## gas-phase abstraction from RuOF4 by SiH3 to form RuOF3 and SiH3F
ωB97M-V//ωB97X-D3(BJ) results
remark: this method missed its lab check on transition metals' reaction enthalpies
reaction enthalpy ΔHr (298 K): -361.1 kJ mol⁻¹
Gibbs free energy change for the reaction at 100 °C and 1 bar: -373.8 kJ mol⁻¹
Gibbs free energy change for the reaction at 200 °C and 1 bar: -376.8 kJ mol⁻¹
Gibbs free energy change for the reaction at 300 °C and 1 bar: -379.8 kJ mol⁻¹
Gibbs free energy change for the reaction at 400 °C and 1 bar: -382.6 kJ mol⁻¹

## the gas-phase oxygen transfer OsO4 + CO → OsO3 + CO2
CCSD(T)//ωB97X-D3(BJ) results
remark: the same calculation in ωB97M-V missed its lab check on transition metals' reaction enthalpies
reaction enthalpy ΔHr (298 K): -93.5 kJ mol⁻¹

## gas-phase reaction BH2Et → BH3 + C2H4
PBE0-D3(BJ) results
remark: not checked against measurements
ΔrH(298 K): 158.3 kJ mol⁻¹
entropy change of the reaction at 298 K and 1 bar: 126 J/(mol K)

## gas-phase reaction MoF3 → MoF2 + F
ωB97M(2)//PBE0-D3(BJ) results
heat of reaction, ΔH, at 298 K: 527.7 kJ mol⁻¹

## the gas-phase reaction Hf(OEt)4 → HfH(OEt)3 + MeCHO
PBE0-D3(BJ) results
remark: not checked against measurements
ΔrH(298 K): 225.4 kJ mol⁻¹
entropy change of the reaction at 298 K and 1 bar: 160 J/(mol K)

## silylation channel of the gas-phase MoCl5 + SiHCl3 reaction leading to Mo(SiCl3)Cl4 + HCl
PBE0-D3(BJ)//ωB97X-D3(BJ) results
remark: not checked against measurements
reaction enthalpy ΔHr (298 K): 40.1 kJ mol⁻¹

## gas-phase reaction TiEt(OMe)3 → TiH(OMe)3 + C2H4
CCSD(T)//PBE0-D3(BJ) results
remark: not checked against measurements
ΔrH(298 K): 123.1 kJ mol⁻¹

## gas-phase reaction CH2CCH2 → CH2CCH + H
PBE0-D3(BJ) results
heat of reaction, ΔH, at 298 K: 371.6 kJ mol⁻¹
ΔrS(298 K, 1 bar): 126 J/(mol K)

## gas-phase reaction ZnMe(iBu) → ZnHMe + Me2C=CH2
ωB97M(2)//PBE0-D3(BJ) results
remark: not checked against measurements
ΔrH(298 K): 92.2 kJ mol⁻¹

## gas-phase reaction Te(tBu)2 → TeH(tBu) + Me2C=CH2
CCSD(T)//PBE0-D3(BJ) results
remark: not checked against measurements
ΔrH(298 K): 77.1 kJ mol⁻¹

## the gas-phase silylation IrCl3 + Si2H6 → Ir(SiH3)Cl2 + SiH3Cl
r²SCAN-D4//ωB97X-D3(BJ) results
remark: not checked against measurements; strong spin-orbit coupling is left out
reaction enthalpy ΔHr (298 K): -166.1 kJ mol⁻¹

## protolytic elimination of HI from HfI4 + CH3OH to form Hf(CH3O)I3 in the gas phase
r²SCAN-D4//ωB97X-D3(BJ) results
remark: the same calculation in ωB97M-V missed its lab check on transition metals' reaction enthalpies
reaction enthalpy ΔHr (298 K): -27.0 kJ mol⁻¹